We ran r²SCAN+rVV10 with HSE06 band edges on the P6₃/mmc SrAgP(101̄2)/Pnma LaYO₃(100) interface and found that its valence band offset ΔEv (positive if lower in LaYO₃) is 3.27 eV and its conduction band offset ΔEc (positive if lower in LaYO₃) is -2.14 eV.
We ran r²SCAN+rVV10 with HSE06 band edges on the P4₂/ncm AuBr(001)/I4/mmm Rb₂HgO₂(001) interface and found that its valence band offset ΔEv (positive if lower in Rb₂HgO₂) is -0.895 eV and its conduction band offset ΔEc (positive if lower in Rb₂HgO₂) is -1.78 eV.
When a Fd3̄m Si(110)/P4̄m2 AlInP₂(100) [zincblende (110)] junction, fit 3 is calculated with r²SCAN+rVV10, the ideal work of separation is 2.52 J/m², the minimum distance across the interface d_min is 2.29 angstrom and the interface dipole is 0.322 eV.
When I4̄ BAsO₄(100) contacted by Fm3̄m HfC(100) is calculated with r²SCAN+rVV10 with HSE06 band edges (remark: this method failed a lab check: a barrier's change between two metals on one substrate), the electron Schottky barrier is 1.25 eV and the hole Schottky barrier is 5.49 eV.
When the I4₁/amd BaCu₂O₂(001)/Pnma Sb₂S₃(101) interface, fit 2 is calculated with r²SCAN+rVV10 with HSE06 band edges, the valence band offset ΔEv (positive if lower in Sb₂S₃) is 0.569 eV and the conduction band offset ΔEc (positive if lower in Sb₂S₃) is 1.37 eV.
We ran r²SCAN+rVV10 on a Fm3̄m Ag(111)/P6₃mc ZnO(112̄0) junction (remark: this method failed a lab check: work of separation) and found that its ideal work of separation is 1.10 J/m².
We ran r²SCAN+rVV10 with HSE06 band edges on Im-3m Mo(110) on Fm-3m Ar(111), fit 2 (remark: this method failed a lab check: a barrier's change between two metals on one substrate) and found that its electron Schottky barrier is 3.76 eV and its hole Schottky barrier is 6.66 eV.
When Fm-3m Cs2SnCl6(100) on Pbcn BiVO4(010) is calculated with r²SCAN+rVV10 with HSE06 band edges, the valence band offset ΔEv (positive if lower in BiVO₄) is 0.838 eV and the conduction band offset ΔEc (positive if lower in BiVO₄) is 1.21 eV.
When a Pnma GeSe(100)/P4₂/mnm TiO₂(100) junction is calculated with r²SCAN+rVV10, the ideal work of separation is 0.272 J/m², the minimum distance across the interface d_min is 2.83 angstrom and the interface dipole is -0.386 eV.
When a P4̄2₁m BaSe₃(100)/P3̄m1 MgI₂(0001) junction, fit 2 is calculated with r²SCAN+rVV10, the ideal work of separation is 0.201 J/m², the minimum distance across the interface d_min is 3.70 angstrom and the interface dipole is 0.221 eV.
When the TiN(001)/Ta-terminated ε-TaN-type TaN(0001) interface is calculated with r²SCAN+rVV10, the ideal work of separation is 3.67 J/m² and the equilibrium interfacial distance d0 is 2.07 angstrom.
We ran r²SCAN+rVV10 on P6/mmm TaB2(10-11) on C2/c Ba2ZnO3(001) (remark: this method failed a lab check: work of separation) and found that its ideal work of separation is 1.17 J/m².